Within DFT-r2SCAN, Na3CaB2O6 [P-3m1, No. 164] is found to have a spin-wave bandwidth of 703 meV, a spin-wave stiffness constant D of 117 meV Å² and an exchange stiffness constant A_ex of 0.30 pJ/m.